Computed values

With PBEsol on HSE06 geometries, we obtain for a pair made of Zn on the Ga site and Mg on the Ga site in wurtzite GaN in P6_3mc (charge 0, spin 1, about Cs symmetry, nucleus: Ga with 4 N at 1.93 to 1.95 Å, 3.76 Å from the atom with the most spin, mean of 2 alike) (remark: probably depends on the cell's size; not a gapped ground state in this method; the isotropic part lacks core polarization) a ⁶⁹Ga isotropic hyperfine coupling of -15.7 MHz and a ⁶⁹Ga anisotropic hyperfine parameter b (A∥ = a + 2b) of 0.71 MHz.
With r2SCAN on HSE06 geometries, we obtain for a pair made of Si on the Ga site and Mg on the Ga site in monoclinic Ga2O3 (charge +1, spin 1/2, on the Ga site with 4 O at a mean 1.84 Å and the Ga site with 6 O at a mean 2.00 Å, about C1 symmetry, nucleus: Ga with 6 O at 1.94 to 2.09 Å, 2.09 Å from the atom with the most spin) (remark: the isotropic part lacks core polarization; in a test radical the isotropic part was over 25% off the all-electron value) a ⁶⁹Ga isotropic hyperfine coupling of -45.1 MHz and a ⁶⁹Ga anisotropic hyperfine parameter b (A∥ = a + 2b) of -0.65 MHz.
With DD-PBE0 on HSE06 geometries, we obtain for a pair made of an As vacancy and Mg on the Ga site in zinc blende GaAs in F-43m (charge +1, spin 1/2, about C3v symmetry, nucleus: Ga with 4 As at 2.47 to 2.49 Å, 3.82 Å from the atom with the most spin, mean of 3 alike) (remark: this charge is never the stable one; not fully relaxed; the isotropic part lacks core polarization) a ⁶⁹Ga isotropic hyperfine coupling of 12.9 MHz and a ⁶⁹Ga anisotropic hyperfine parameter b (A∥ = a + 2b) of 1.45 MHz.